Calculated properties

[DFT-r2SCAN] BaPdF6 (#166): electron DOS mass m_de = 8.4 m_e, effective density of states in the conduction band at 300 K = 6.1e+20 per cm³, E_CB2 − E_CB1 = 0.00 eV, hole effective mass m_p* = 6.2 m_e, m_dh* = 13 m_e, effective density of states in the valence band at 300 K = 1.1e+21 per cm³
[r2SCAN+rVV10] BiSn5Te4 (#139): elastic tensor component C11 = 87.3 GPa, elastic tensor component C12 = 53.0 GPa, elastic tensor component C13 = 6.5 GPa, elastic tensor component C33 = 124 GPa, elastic tensor component C44 = 13.5 GPa, elastic tensor component C66 = 60.2 GPa
[DFT-r2SCAN] VRhIr (Cmcm) (remark: metallic, and in good metals electrons carry most of the heat): B/G = 2.21, speed of longitudinal sound waves = 5.80 km/s, S-wave velocity V_S = 3.08 km/s, v_m = 3.44 km/s, Debye temperature = 429 K, minimum lattice thermal conductivity = 1.2 W m⁻¹ K⁻¹
[r2SCAN+rVV10] La3P2Te (P-3m1): luminous transmittance T_lum for a 10 nm thin film = 55 %, bandwidth of hyperbolic dispersion = 0.26 eV, mean imaginary dielectric constant ε₂ due to interband transitions at wavelengths of 800 to 2500 nm = 7.9
[r2SCAN+rVV10] Ca2GeBr6 (#162): 4s orbital population per Ge atom (occupied states) = 2.0, centroid of the occupied Ge 4s PDOS (E_VBM = 0) = -6.03 eV, 4p orbital population per Ge atom (occupied states) = 1.6, 4p orbital population per Br atom (occupied states) = 5.6, centroid of the occupied Br 4p PDOS (E_VBM = 0) = -2.12 eV
[DFT-r2SCAN] SrPt2SnSi (#129): Re(ε) at 633 nm = -9.3, imaginary part of the dielectric function at 633 nm = 17
[DFT-r2SCAN] MgPt2Ge (#63): calculated band gap E_g = 0.00 eV
[r2SCAN+rVV10] CsNb2PS10 (Pc): hole effective mass along [101] = 1.4 m_e, hole mass m_h at 6 degrees from [10−1] = 3.2 m_e, hole effective mass along the b axis = 17 m_e
[DFT-r2SCAN] Pr3Sn (Pm-3m): mean Bader effective charge Q_B of Pr = 0.62 e, mean Bader effective charge Q_B of Sn = -1.85 e
[DFT-r2SCAN] SrLa3Ni (#221): net magnetic moment μ = 0.12 μB per atom
[DFT-r2SCAN] Y8RuAu2 (#12): net spin magnetisation including spin-orbit coupling = 0.64 μB per formula unit
[DFT-r2SCAN] La2CuHfS5 (#36): electric field gradient (EFG) V_zz at copper nuclei = 6.04 ×10²¹ V/m², Cu quadrupolar asymmetry parameter η_Q = 0.12, Cu NQCC (absolute value) = 32.2 MHz, highest NQR transition frequency for Cu = 16.1 MHz, electric field gradient (EFG) V_zz at hafnium nuclei = -11.4 ×10²¹ V/m², Hf quadrupolar asymmetry parameter η_Q = 0.15